a-InGaZnO$_4$ (cooling rate 270 K/ps), O atom (neighbours Ga at 2.04 Å (which has 5 O), Zn at 2.10 Å (5 O), In at 2.25 Å (5 O), In at 2.29 Å (5 O); 3.76 Å from the defect) at an O vacancy holding one H (charge -1; as H on metal; the missing O was bonded to 2 In and 2 Zn; nearest metals Zn at 1.9 Å, In at 2.0 Å, In at 2.5 Å, Zn at 2.8 Å and In at 3.5 Å) by HSE06 ΔSCF on r2SCAN geometries (remark: not checked against measurements; a learned potential made the glass; metals trap two of the electrons, and in HSE06 such forms are almost never as stable as charge +1; includes a lasting rearrangement of the glass; without the cell's charged background, about 0.2 eV higher per unit of positive charge) => core-level O 1s binding-energy shift (relative to its element's mean in the defect-free film) -0.68 eV
monoclinic HfO$_2$ (P2$_1$/c, #14), Mo$_{\mathrm{Hf}}$ center, net spin moment: 2 μB for charge 0, 3 μB for charge -1 by HSE06 (remark: the host also self-traps holes; such values missed their lab check) => emission width at 0 K (hole capture at charge -1) 0.51 eV